When an O atom (bonded to 2 In, 1 Ga and 1 Zn; 3.80 Å from the defect) at an O vacancy holding two H (charge 0; as two H on metals; the missing O was bonded to 1 In, 1 Ga and 1 Zn; nearest metals Ga at 1.8 Å, Zn at 2.2 Å, In at 2.3 Å, Zn at 2.8 Å and Ga at 3.6 Å) in amorphous InGaZnO4 is calculated with DFT-r2SCAN (remark: not checked against measurements; a learned potential made the glass; includes a lasting rearrangement of the glass; with the core hole its sign may differ), the initial-state O 1s core-level binding energy shift relative to the O average in the defect-free film is -0.14 eV and the defect-induced initial-state shift in the O 1s binding energy of the same atom is -0.35 eV.
When the ligand transfer F* + Zn(CH3)2 → CH3* + ZnF(CH3), which hands CH3 to a top Hf atom (originally bonded to 5 F and 3 O) on F-terminated m-HfO2(-111) (18.3 F nm⁻²) (1.31 nm² cell) is calculated with r2SCAN+rVV10 (remark: the starting site has a lower form; the surface is metastable, as it has a lower form), the Bader atomic charge of the reacting hafnium atom in the transition-state structure is 2.74 e, the Bader atomic charge of the reacting fluorine atom in the transition-state structure is -0.73 e, the Bader atomic charge of the reacting zinc atom in the transition-state structure is 1.04 e and the Bader atomic charge of the reacting carbon atom in the transition-state structure is -0.55 e.
We ran DFT-HSE06 on a C dangling bond (backed by three Si, a C adatom over a second-layer C) near the interface of SiO2 on the polar faces of 4H-SiC (0.4 Å into the amorphous SiO2 from interface 1, the Si face, (0001), of 4H-SiC against SiO2) (remark: one site in one model; one charge is only metastable; this method missed its lab check) and found that its Et − Ev (0/-1), 4H-SiC is 3.26 eV, its 0/-1 transition level below the CBM of 4H-SiC is -0.13 eV, its (0/-1) charge transition level above the a-SiO2 VBM is 5.47 eV and its trap level (0/-1) below EC of a-SiO2 is 2.01 eV.
We ran optB88-vdW//rev-vdW-DF2 on the elementary step CH3C(O)CHC(CH2)O* + O* → CH2C(O)CHC(CH2)O* + OH* on Ru(10-15) (remark: the same calculation in rev-vdW-DF2 missed its lab check) and found that its activation energy relative to the separately adsorbed reactants is 1.46 eV.